r2SCAN predicts that Cu2H2KO10S2 (space group C2/m, no. 12) has a shortest H–O distance of 0.97 Å, a shortest S–O distance of 1.45 Å, a shortest Cu–O distance of 1.86 Å and a shortest K–O distance of 2.72 Å.

r2SCAN gives Sc6AgC4 (space group Cmcm) an atomic volume of 15.5 Å3/atom.

r2SCAN predicts that KBOC (K3B6O10Cl) (space group R3m, no. 160) (at 300 K) has a κL along a in a single 100 nm grain of 1.7 W/mK, a κL along b in a single 100 nm grain of 1.7 W/mK and a lattice thermal conductivity κL of an individual 100 nm crystallite along the c axis of 1.6 W/mK.

r2SCAN + SOC predicts that Fe2NbS3 (space group P21/m) has a magnetic anisotropy constant K of 0.017 MJ/m³, a magnetic anisotropy energy (MAE) of 0.0058 meV per magnetic atom, an anisotropy field of 0.081 T, a dimensionless magnetic hardness (κ) of 0.28 and a theoretical (BH)_max of 29 kJ/m³.

r2SCAN + SOC predicts that Al3CoY2 (space group P6_3/mmc, no. 194) has a μ_orb of Y (spins ∥ c) of -0.002 μB and an orbital magnetic moment of yttrium with spins along the a axis of 0.002 μB.

r2SCAN+U predicts that La2MgMnO6 (space group R-3, no. 148) (at 600 K) has a phonon frequency at 50% of cumulative κ_lat (grain size 100 nm) of 119 cm-1 and a phonon frequency at 90% of cumulative κ_lat (grain size 100 nm) of 446 cm-1.

r2SCAN gives IrPt2Ti (space group P4/mmm, no. 123) a modulus of the iridium nuclear quadrupole coupling e²Qq/h of 118 MHz, a maximum iridium nuclear quadrupole resonance (NQR) frequency of 59.1 MHz, an electric field gradient Vzz at Pt of 5.22 ×10²¹ V/m² and an asymmetry parameter η of the Pt EFG tensor of 0.41.

r2SCAN gives AgAuCu (space group P2_1/m, no. 11) an asymmetry parameter η of the Ag EFG tensor of 0.07.

r2SCAN gives CoIrRuW (space group Pmmm, no. 47) a modulus of the iridium nuclear quadrupole coupling e²Qq/h of 148 MHz and a maximum iridium nuclear quadrupole resonance (NQR) frequency of 83.6 MHz.

r2SCAN predicts that Zn2TeS (space group Cm) has a one-dimensional r.m.s. amplitude of vibration of zinc atoms at 0 K of 0.049 Å, a one-dimensional r.m.s. amplitude of vibration of tellurium atoms at 0 K of 0.038 Å and a one-dimensional r.m.s. amplitude of vibration of sulfur atoms at 0 K of 0.051 Å.

r2SCAN with HSE06 band edges predicts that Ca on Bi's site in Ca2BiVO6 (space group Cmc21) (in the growth that favours it most) has a defect formation enthalpy with the Fermi energy at midgap of -0.19 eV.

r2SCAN+U gives Ba4MnO12Sb3 (space group Im-3m, no. 229) (at 300 K) a 50% quantile of the κL-weighted phonon frequency distribution of 61 cm-1 and a 90% quantile of the κL-weighted phonon frequency distribution of 203 cm-1.